Computed values

When the (001) surface of AgNiO2 (C2/c) (7.4 Å film) is calculated with PBEsol, the electron work function is 5.0 eV.